DFT-PBEsol predicts that the (100) surface of ScW (P4/nmm) (11.2 Å film) has a surface energy γ of 2.38 J m⁻². DFT-PBEsol gives the (10-10) face of MgTiN2 (#166) (3.5 Å thin film) a surface energy γ of 2.37 J m⁻². MACE-MPA-0 (machine-learned potential) gives the (010) face of VWGeSi3 (#38) (6.8 Å thin film) a surface energy γ of 1.63 J m⁻². DFT-PBEsol gives the (010) surface of SrLaIr2Ge4 (Amm2) (6.6 Å film) a surface energy γ of 1.23 J m⁻². PET-OMat-S (machine-learned potential) gives the (110) face of CrMn2Ni (#225) (8.0 Å thin film) a surface energy γ of 2.06 J m⁻². DFT-HSE06 gives the (100) surface of YIr3 (C2/m) (8.6 Å film) (remark: doubtful: it includes the strain energy of another functional's geometry) a surface energy γ of 2.13 J m⁻². revTPSS gives the (11-20) face of Sn3SeTe2 (#164) (6.5 Å thin film) (remark: doubtful: it includes the strain energy of another functional's geometry) a surface energy γ of 0.46 J m⁻². DFT-r2SCAN gives the (100) face of TiNi8 (#139) (14.9 Å thin film) a surface energy γ of 2.63 J m⁻². HSEsol predicts that the (11-20) face of V2IrC (#160) (8.5 Å thin film) (remark: doubtful: it includes the strain energy of another functional's geometry) has a surface energy γ of 3.66 J m⁻². r²SCAN+rVV10 predicts that the (110) face of LiNi2Si (#225) (3.9 Å thin film) has a surface energy γ of 1.41 J m⁻². DFT-r2SCAN gives the (101) face of PtIn4 (#125) (4.3 Å thin film) (remark: doubtful: it includes the strain energy of another functional's geometry) a surface energy γ of 0.63 J m⁻². mBEEF predicts that the (110) face of LiTl (#221) (21.7 Å thin film) (remark: doubtful: it includes the strain energy of another functional's geometry) has a surface energy γ of 0.44 J m⁻². r²SCAN+D4 predicts that the (010) face of In3BAs2Sb2 (#8) (4.2 Å thin film) (remark: doubtful: it includes the strain energy of another functional's geometry) has a surface energy γ of 0.48 J m⁻². HISS gives the (001) surface of Mg3SSe2 (Immm) (11.4 Å film) (remark: doubtful: it includes the strain energy of another functional's geometry) a surface energy γ of 0.73 J m⁻². DFT-PBEsol predicts that the (010) face of RhAsS (#29) (17.3 Å thin film) has a surface energy γ of 1.61 J m⁻². HISS gives the (110) face of Nb2W2Mo (#42) (9.1 Å thin film) (remark: doubtful: it includes the strain energy of another functional's geometry) a surface energy γ of 3.48 J m⁻². optB88-vdW predicts that the (100) face of HfZr2Ga2 (#127) (10.8 Å thin film) (remark: doubtful: it includes the strain energy of another functional's geometry) has a surface energy γ of 2.16 J m⁻². DFT-r2SCAN predicts that the (110) face of V2CrCo (#123) (6.1 Å thin film) (remark: doubtful) has a surface energy γ of 2.83 J m⁻². BEEF-vdW predicts that the (100) face of Pd4CuSn (#12) (9.0 Å thin film) (remark: doubtful: it includes the strain energy of another functional's geometry) has a surface energy γ of 1.08 J m⁻². DFT-r2SCAN gives the (11-20) face of V2SiN2S2 (#187) (4.5 Å thin film) a surface energy γ of 1.58 J m⁻². MACE-MPA-0 (machine-learned potential) gives the (100) face of Rb2VCl4Br2 (#139) (10.6 Å thin film) a surface energy γ of 0.06 J m⁻². MACE-MPA-0 (machine-learned potential) predicts that the (110) face of V3W5 (#123) (8.7 Å thin film) has a surface energy γ of 3.07 J m⁻². WC gives the (110) face of AgCu2 (#139) (9.6 Å thin film) (remark: doubtful: it includes the strain energy of another functional's geometry) a surface energy γ of 1.41 J m⁻². MACE-MPA-0 (machine-learned potential) gives the (11-20) surface of CaAu2AgAl2 (P-3m1) (8.9 Å film) a surface energy γ of 0.88 J m⁻². DFT-HSE06 gives the (110) face of AuInSb (#216) (9.4 Å thin film) (remark: doubtful: it includes the strain energy of another functional's geometry) a surface energy γ of 0.39 J m⁻². HSE12s predicts that the (10-10) face of Ca2Pd3Sb (#194) (14.5 Å thin film) (remark: doubtful: it includes the strain energy of another functional's geometry) has a surface energy γ of 0.88 J m⁻². DFT-HSE06 gives the (110) face of Hf3Ru2Ni (#123) (9.0 Å thin film) (remark: doubtful: it includes the strain energy of another functional's geometry) a surface energy γ of 2.12 J m⁻². DFT-HSE06 predicts that the (001) face of TaNi (#129) (17.3 Å thin film) (remark: doubtful: it includes the strain energy of another functional's geometry) has a surface energy γ of 3.63 J m⁻². vdW-DF2 predicts that the (11-20) face of FeCo3Pd2 (#156) (7.8 Å thin film) (remark: doubtful: it includes the strain energy of another functional's geometry) has a surface energy γ of 1.24 J m⁻². GAM predicts that the (110) face of Co2PdAl3 (#123) (5.9 Å thin film) (remark: doubtful: it includes the strain energy of another functional's geometry) has a surface energy γ of 2.35 J m⁻². DFT-PBEsol gives the (100) face of Mg6RhAg (#139) (9.1 Å thin film) a surface energy γ of 0.99 J m⁻². DFT (LDA) predicts that the (001) face of La4YSe5 (#87) (6.0 Å thin film) (remark: doubtful: it includes the strain energy of another functional's geometry) has a surface energy γ of 0.63 J m⁻².